Sr2NbN3 [C2/c, #15], +2% (001) biaxial strain by M08-HX → calculated direct gap Eg,dir 5.745 eV
TiZr6Bi [R-3, #148] by r2SCAN → average volume per atom 23 A^3/atom
ZrNbGe [I4/mmm, #139] by MACE-MPA-0 (machine-learned potential) → Hill shear modulus 73.07 GPa, VRH Young's modulus 188.7 GPa, single-crystal elastic constant C11 196.2 GPa, single-crystal elastic constant C12 153.3 GPa, single-crystal elastic constant C13 93.14 GPa, single-crystal elastic constant C33 287.9 GPa
Na2HgSiS3Se [Cm, #8] by PBEsol → formation energy from the elements -0.7 eV per atom
PbPdPt2O6 [Cmmm, #65] by PBEsol+DMFT → largest local d moment surviving at long times in the paramagnet 0.080 μ_B, maximum equal-time d-shell moment 0.865 μ_B, m*/m_band 1.040
CaNiSnGe2 [I4mm, #107] by PBEsol → density of states within about 0.2 eV of the Fermi energy 0.359 states/eV per atom
Al2S3 [Cm] by MN12-L (remark: doubtful) → reciprocal of the direction-averaged inverse hole effective mass 1.227 m_e
Sr3Fe2O4I2 [I4/mmm, #139] by SCAN+rVV10 (remark: doubtful: it includes the strain energy of another functional's geometry) → formation energy from the elements -2.2 eV per atom
FeCu2 [Fmmm, #69], (001)-plane biaxial strain: +1.5%, cell clamped out of plane by PBEsol (remark: not the ground state; doubtful) → strain energy 4.813 meV per atom
BaSc2Te4O12 [P-1], -1.2% uniaxial strain along [100] by mBEEF → median photon energy of the optical transitions 7.756 eV
HfPtSe4 [C2/m, #12] by PET-OMAD-S (machine-learned potential) (remark: doubtful: it includes the strain energy of another functional's geometry) → formation energy from the elements -0.8 eV per atom
Y2Ga4ScAlN8 [Amm2, #38] by HLE16 → median photon energy of the optical transitions 6.596 eV